Calculated properties

Within hybrid DFT (HSE06), NbW (010) (Amm2, #38) (11.2 Å film) is found to have a work function φ of 3.72 eV.